First-principles data

Compound & Space group & Case & Functional & Remark & Result & measured \\
\hline
SrSnC & P4/nmm & - & DFT-HSE06 & - & theoretical bandgap 0.00 eV & - \\
BiS$_{3}$Sc & R3c & - & PET-OMAD-S (machine-learned potential) & - & bulk modulus B$_{0}$ 64 GPa & - \\
wurtzite aluminium nitride & - & +3% shear strain between [1-100] and [11-20] & PBEsol on HSE06 bands + spin-orbit coupling & - & isotropic average of the electron mobility at T = 300 K 840.8 cm² V⁻¹ s⁻¹; hole mobility μ$_{h}$ at 300 K (averaged over directions) 67.74 cm² V⁻¹ s⁻¹ & unstrained AlN (P63mc): electron mobility 426 cm²/(V s); unstrained AlN (wurtzite, P63mc): hole mobility 14 cm²/(V s) (highest value) \\
Ge$_{3}$Se$_{8}$Sn & C2 & - & DFT-r2SCAN & - & average volume per atom 29.3 Å3/atom & - \\
CrMo$_{2}$Ti & P4/mmm & - & WC & - & average volume per atom 14.3 Å3/atom & - \\
Mn$_{2}$OsSi & F-43m & - & DFT-r2SCAN & not the ground state; doubtful: the run may have ended in a false, metastable or unconverged electronic or spin state & density of states N(E) averaged over approximately E$_{F}$ ± 0.2 eV 0.590 states/eV per atom; average Fermi velocity 3.202 10⁵ m/s; spin polarization around the Fermi energy -41.75 %; max. atomic spin moment m$_{s}$ 3.819 μB & - \\
AgGaPd & P-6m2 & on the lattice of MgPdGa & DFT-HSE06 & - & density of states N(E) averaged over approximately E$_{F}$ ± 0.2 eV 0.277 states/eV per atom; average Fermi velocity 11.29 10⁵ m/s & - \\
Al$_{3}$GaNi$_{4}$ & P4/mmm & - & HISS & - & theoretical bandgap 0.00 eV & - \\